First-principles data

- aqueous cleavage of the Ge-N bond of Ge(OH)3-NHGeH3 (a cluster model of germanium oxynitride) by H2O2 (keeping its O-O bond), 1 M etchant, 3 more waters treated explicitly, associative channel: ωB97M-V/SMD//B3LYP-D4 (remark: this method missed its lab check) electronic energy of the entrance-channel complex relative to the separated-reactant asymptote -50.2 kJ mol⁻¹, electronic energy of the first transition structure (Ge–O formation accompanied by 2 H transfers) measured from the reactants at infinite separation -6.3 kJ mol⁻¹, first-intermediate (adduct) electronic energy relative to the free reactants -80.8 kJ mol⁻¹, electronic energy of the second transition state relative to the separated reactants (Ge-O forms and 3 H transfers) -18.4 kJ/mol, INT2 (adduct) electronic energy relative to infinitely separated reactants -56.5 kJ mol⁻¹, third-step (Ge–O bond scission) transition-state electronic energy relative to the reactants at infinite separation -41.8 kJ mol⁻¹
- the aqueous cleavage of the Si-O bond of Si(CH3)F2-OSiH3 (a cluster model of a low-k organosilicate) by HF, 3 further explicit waters, etchant at 1 mol/L, associative path: ωB97M-V/SMD//B3LYP-D4 (remark: this method missed its lab check) electronic energy of the entrance-channel complex relative to the separated-reactant asymptote -18.5 kJ mol⁻¹, electronic energy of the first transition structure (Si–F formation accompanied by 2 H transfers) measured from the reactants at infinite separation -5.9 kJ mol⁻¹, first-intermediate (adduct) electronic energy relative to the free reactants -20.5 kJ mol⁻¹, Eel(TS2, H transfer) − Eel(separated reactants) -4.1 kJ mol⁻¹, INT2 (adduct) electronic energy relative to infinitely separated reactants -11.8 kJ mol⁻¹, third-step (Si–O bond scission) transition-state electronic energy relative to the reactants at infinite separation -10.6 kJ mol⁻¹
- aqueous cleavage of the Ge-O bond in Ge(GeH3)2(OH)-OGeH3 (cluster model of germanium's native oxide) by OH⁻, 1 M etchant, 3 more waters treated explicitly, associative channel: ωB97M-V/SMD//B3LYP-D4 (remark: this method missed its lab check) electronic energy of the entrance-channel complex relative to the separated-reactant asymptote -58.3 kJ mol⁻¹, electronic energy of the first transition state (Ge–O bond formation with hydrogen transfer) with respect to the isolated reactants -26.8 kJ mol⁻¹, electronic energy of the adduct intermediate relative to the separated reactants -55.5 kJ mol⁻¹, Eel(TS2, Ge–O cleavage) − Eel(separated reactants) -43.1 kJ mol⁻¹, ΔEel(separated reactants → product complex) -56.9 kJ mol⁻¹
- H3O⁺-mediated In–N bond hydrolysis in In(NH2)2(NH3)–NHIn(NH2)2(NH3) (InN cluster model) in aqueous solution, microsolvated by 3 additional H2O, c(etchant) = 1 mol/L, bond hydrolysis: ωB97M-V/SMD//B3LYP-D4 (remark: this method missed its lab check; includes the metal's uptake of water; the metal may hold too few waters; forms with a further bridge, which can be much lower, were left out) electronic energy of the entrance-channel complex relative to the separated-reactant asymptote -433.1 kJ mol⁻¹, TS electronic energy relative to free reactants (In-N bond breaking) -357.8 kJ mol⁻¹, ΔEel(separated reactants → product complex) -388.6 kJ mol⁻¹